Calculated properties

1. CoZnS2 (space group I-42d), temperature: 300: r²SCAN (remark: without scattering by spins) highest principal lattice thermal conductivity (LTC) at room temperature from an r2SCAN phonon BTE calculation 36.58 W/(m K), mean κ_lat at room temperature with no phonon–isotope scattering (r2SCAN phonon BTE) 38.10 W/(m K), lattice thermal conductivity along the a axis at room temperature from the Boltzmann transport equation with r2SCAN 35.06 W/(m K), b-axis lattice thermal conductivity at room temperature from the Boltzmann transport equation with r2SCAN 35.06 W/(m K), lattice contribution to the c-axis thermal conductivity at room temperature from Boltzmann transport theory at the r2SCAN level 36.58 W/(m K)
2. BiPb6TlCs8O12 (space group R3), temperature: 300: r²SCAN highest principal lattice thermal conductivity (LTC) at room temperature from an r2SCAN phonon BTE calculation 0.65 W/(m K), mean κ_lat at room temperature with no phonon–isotope scattering (r2SCAN phonon BTE) 0.65 W/(m K), τ_4ph⁻¹/τ_tot⁻¹ for heat-carrying modes (r2SCAN-BTE, T = 300 K) 16.2 %, phonon mean free path at 50% cumulative lattice thermal conductivity at room temperature (BTE, r2SCAN) 21.9 nm, lattice thermal conductivity along the a axis at room temperature from the Boltzmann transport equation with r2SCAN 0.64 W/(m K), b-axis lattice thermal conductivity at room temperature from the Boltzmann transport equation with r2SCAN 0.64 W/(m K)
3. BeAlSiO3N (space group P21/m), temperature: 300, grain: 20: r²SCAN highest principal lattice thermal conductivity (LTC) at room temperature from an r2SCAN phonon BTE calculation 124.74 W/(m K), mean κ_lat at room temperature with no phonon–isotope scattering (r2SCAN phonon BTE) 79.01 W/(m K), τ_4ph⁻¹/τ_tot⁻¹ for heat-carrying modes (r2SCAN-BTE, T = 300 K) 3.2 %, phonon mean free path at 50% cumulative lattice thermal conductivity at room temperature (BTE, r2SCAN) 102.9 nm, lattice thermal conductivity along the a axis at room temperature from the Boltzmann transport equation with r2SCAN 53.44 W/(m K), b-axis lattice thermal conductivity at room temperature from the Boltzmann transport equation with r2SCAN 124.74 W/(m K)
4. YScH2O2 (space group I-42d), temperature: 300: r²SCAN highest principal lattice thermal conductivity (LTC) at room temperature from an r2SCAN phonon BTE calculation 12.38 W/(m K), mean κ_lat at room temperature with no phonon–isotope scattering (r2SCAN phonon BTE) 11.67 W/(m K), τ_4ph⁻¹/τ_tot⁻¹ for heat-carrying modes (r2SCAN-BTE, T = 300 K) 3.9 %, phonon mean free path at 50% cumulative lattice thermal conductivity at room temperature (BTE, r2SCAN) 60.8 nm, lattice thermal conductivity along the a axis at room temperature from the Boltzmann transport equation with r2SCAN 11.31 W/(m K), b-axis lattice thermal conductivity at room temperature from the Boltzmann transport equation with r2SCAN 11.31 W/(m K)
5. GaSi2P (space group R3m), temperature: 300, grain: 20: r²SCAN highest principal lattice thermal conductivity (LTC) at room temperature from an r2SCAN phonon BTE calculation 65.84 W/(m K), mean κ_lat at room temperature with no phonon–isotope scattering (r2SCAN phonon BTE) 65.09 W/(m K), τ_4ph⁻¹/τ_tot⁻¹ for heat-carrying modes (r2SCAN-BTE, T = 300 K) 5.7 %, phonon mean free path at 50% cumulative lattice thermal conductivity at room temperature (BTE, r2SCAN) 370.8 nm, lattice thermal conductivity along the a axis at room temperature from the Boltzmann transport equation with r2SCAN 65.84 W/(m K), b-axis lattice thermal conductivity at room temperature from the Boltzmann transport equation with r2SCAN 65.84 W/(m K)
6. RhNaGeO4 (space group P21/m), temperature: 300: r²SCAN highest principal lattice thermal conductivity (LTC) at room temperature from an r2SCAN phonon BTE calculation 18.10 W/(m K), mean κ_lat at room temperature with no phonon–isotope scattering (r2SCAN phonon BTE) 12.29 W/(m K), τ_4ph⁻¹/τ_tot⁻¹ for heat-carrying modes (r2SCAN-BTE, T = 300 K) 14.6 %, phonon mean free path at 50% cumulative lattice thermal conductivity at room temperature (BTE, r2SCAN) 27.2 nm, lattice thermal conductivity along the a axis at room temperature from the Boltzmann transport equation with r2SCAN 18.09 W/(m K), b-axis lattice thermal conductivity at room temperature from the Boltzmann transport equation with r2SCAN 15.67 W/(m K)
7. Al4Co2O9 (space group C2/m): r²SCAN highest principal lattice thermal conductivity (LTC) at room temperature from an r2SCAN phonon BTE calculation 57.53 W/(m K)
8. MoLa6O12 (space group R-3): r²SCAN highest principal lattice thermal conductivity (LTC) at room temperature from an r2SCAN phonon BTE calculation 3.69 W/(m K)
9. RbK3Hg4Sb4Te10Se2 (space group Pm): r²SCAN highest principal lattice thermal conductivity (LTC) at room temperature from an r2SCAN phonon BTE calculation 0.30 W/(m K)
10. Bi2CaBa2 (space group Cmc21), temperature: 300: r²SCAN+rVV10 highest principal lattice thermal conductivity (LTC) at room temperature from an r2SCAN phonon BTE calculation 1.28 W/(m K), mean κ_lat at room temperature with no phonon–isotope scattering (r2SCAN phonon BTE) 1.06 W/(m K), τ_4ph⁻¹/τ_tot⁻¹ for heat-carrying modes (r2SCAN-BTE, T = 300 K) 8.0 %, phonon mean free path at 50% cumulative lattice thermal conductivity at room temperature (BTE, r2SCAN) 20.2 nm, lattice thermal conductivity along the a axis at room temperature from the Boltzmann transport equation with r2SCAN 1.28 W/(m K), b-axis lattice thermal conductivity at room temperature from the Boltzmann transport equation with r2SCAN 0.89 W/(m K)
11. Al2ZnGeN4 (space group I-4), temperature: 300: r²SCAN highest principal lattice thermal conductivity (LTC) at room temperature from an r2SCAN phonon BTE calculation 73.86 W/(m K), mean κ_lat at room temperature with no phonon–isotope scattering (r2SCAN phonon BTE) 78.43 W/(m K), τ_4ph⁻¹/τ_tot⁻¹ for heat-carrying modes (r2SCAN-BTE, T = 300 K) 2.5 %, phonon mean free path at 50% cumulative lattice thermal conductivity at room temperature (BTE, r2SCAN) 420.3 nm, lattice thermal conductivity along the a axis at room temperature from the Boltzmann transport equation with r2SCAN 70.26 W/(m K), b-axis lattice thermal conductivity at room temperature from the Boltzmann transport equation with r2SCAN 70.26 W/(m K)
12. Al2MgTe4 (space group I-4): r²SCAN+rVV10 highest principal lattice thermal conductivity (LTC) at room temperature from an r2SCAN phonon BTE calculation 6.09 W/(m K)